First-principles data

crystal, case, theory, remark, result
low-cristobalite SiO₂(101) (NH₂ coverage: 4.9 nm⁻²), "band of the scissor of NH2 bonded to Si (7 modes per cell) at the reacting site before the step N-H* + HfCl4 → N-HfCl3* + HCl, 1.6 nm² surface cell", rev-vdW-DF2, not checked against measurements; one of several forms of this termination, "infrared intensity I⊥ (per cell, field perpendicular to the surface plane) 150 km/mol"
H-terminated Si(001)-(2×1), "band of the bend of SiH bonded to two Si (mixed with the bend of H bonded to two Si; the lower in wavenumber of 2 such; one mode per cell) at the reacting site after the step H* + H* → H2(g) (with both atoms from the first of two neighbouring top atoms that aren't dimerised (SiH-H and SiH-H); each site atom also has an outer H), 2.4 nm² surface cell", PBEsol, not checked against measurements; the product may have lower forms, "infrared intensity I⊥ (per cell, field perpendicular to the surface plane) 0.1 km/mol"
(0001)-oriented β-Si₃N₄ with 6.0 NH₂ and 6.0 NH surface species per nm², "band of the antisymmetric N-H stretch of hydrogen-bonded NH2 bonded to Si (the lower in wavenumber of 2 such; 3 modes per cell) at the reacting site after the step N-MoF5* + N2H4 → N-MoF4(NHNH2)* + HF (earlier: MoF6 binds at N-H and loses F as HF; one surface proton had also moved), 1.5 nm² surface cell", rev-vdW-DF2, not checked against measurements; the product may have lower forms, "infrared intensity I⊥ (per cell, field perpendicular to the surface plane) 38 km/mol"
hydroxylated (1̄11) surface of monoclinic HfO₂ with 2.3 terminal OH/nm² and 2.3 bridging OH/nm², "band of the Hf-Cl stretch of Cl bonded to Hf (one mode per cell) at the reacting site after the step (O)2HfCl2* + H2O → (O)2HfCl(OH)* + HCl (earlier: HfCl4 binds at O-H and loses Cl as HCl, then the grafted group loses Cl as HCl to another O-H), 1.3 nm² surface cell", PBEsol, "not checked against measurements; the product may have lower forms; less sure, as it couples to atoms that were held", "infrared intensity I⊥ (per cell, field perpendicular to the surface plane) 11 km/mol"
AlN(0001) with 0.75 ML OH and 0.25 ML H₂O on the top-layer Al atoms, "band of the wag of OH2 bonded to Al (the higher in wavenumber of 2 such; 2 modes per cell), 1.0 nm² surface cell", PBEsol, not checked against measurements; the slab has an unscreened polarization field, "infrared intensity I⊥ (per cell, field perpendicular to the surface plane) 190 km/mol"
(2×1)-reconstructed Ge(100) surface with each dimer capped by one OH and one H and all OH on the same side of the row, "band of the rock of CH3 bonded to C (mixed with the rock of CH3 bonded to N; the highest in wavenumber of 3 such; 4 modes per cell) at the reacting site after the step O-H* + Hf(NEtMe)4 → O-Hf(NEtMe)3* + HNEtMe, 1.3 nm² surface cell", r2SCAN+rVV10, "not checked against measurements; this method's intensities are noisy on Si and Ge, and weak ones by twofold or more; the product may have lower forms", "infrared intensity I⊥ (per cell, field perpendicular to the surface plane) 13 km/mol"
"GaN(10-10), with one NH2 on each top Ga and one H on each top N", "band of the bend of NH bonded to three Ga (12 modes per cell), 1.0 nm² cell", PBEsol, "not checked against measurements; rough, from few k-points", "IIR per cell (in-plane, x + y) 1700 km/mol"
"hydroxylated α-Al2O3(0001), with 15.3 bridging OH per nm²", "band of the bend of OH bonded to two Al (the 4th highest in wavenumber of 4 such; 4 modes per cell) at the reacting site before the step O-H* + O-MoF5* → (O)2MoF4* + HF (earlier: MoF6 binds at O-H and loses F as HF), 1.4 nm² cell", rev-vdW-DF2, "not checked against measurements; less sure, as it couples to atoms that were held", "infrared intensity I⊥ (per cell, field perpendicular to the surface plane) 31 km/mol"